First-principles data

With DFT (r2SCAN), we obtain for dangling bond on a silicon atom with two Si and one O nearest neighbors, in the vicinity of the HfSiO₄/Si(001) interface (0.6 Å into the Si from interface 2, the lower (001) face of Si against HfSiO4, total charge +1, reaction: Si-H → bare Si + H in a nearby bond) (remark: one path at one site in one model; the same calculation in HSE06 missed its lab check) an energy of the transition state relative to the neutral passivated site alone and a hole at the valence edge of Si of 2.39 eV.

With DFT (r2SCAN), we obtain for a Si dangling bond (backed by three Si, a model of the Pb1 centre) near the interface of SiO₂ on a Si(001) substrate (model #2) (1.1 Å into the Si from interface 2, total charge +1, reaction: Si-H → H in one of that atom's back bonds) (remark: one path at one site in one model; the same calculation in HSE06 missed its lab check) an energy of the transition state relative to the neutral passivated site alone and a hole at the valence edge of Si of 2.01 eV and an energy of the final state relative to the neutral passivated site alone and a hole at the valence edge of Si of 1.62 eV.